Calculated properties

[HSE06] β-Ga₂O₃ (C2/m), (Be_Ga–Cl_O) defect complex, charge +1, spin 1/2, on the Ga site with 4 O at a mean 1.84 Å and the O site with 3 Ga at a mean 1.91 Å, about C1 symmetry, nucleus: Ga with 4 O at 1.82 to 1.94 Å, 1.94 Å from the atom with the most spin (remark: the isotropic part lacks core polarization): ⁶⁹Ga A-tensor eigenvalue of least magnitude = -55.9 MHz, intermediate-magnitude principal value of the ⁶⁹Ga hyperfine tensor = -58.0 MHz, gallium-69 hyperfine parameter along the principal axis of strongest coupling = -59.8 MHz
[HSE06] GaN, point defect Irᵢ, charge 0, spin 1/2, about Cs symmetry, nucleus: Ga with 2 N at 1.85 to 1.88 Å and 1 Ir at 2.21 Å, 2.21 Å from the atom with the most spin (remark: the isotropic part lacks core polarization): ⁶⁹Ga A-tensor eigenvalue of least magnitude = -40.3 MHz, intermediate-magnitude principal value of the ⁶⁹Ga hyperfine tensor = -42.6 MHz, gallium-69 hyperfine parameter along the principal axis of strongest coupling = -44.9 MHz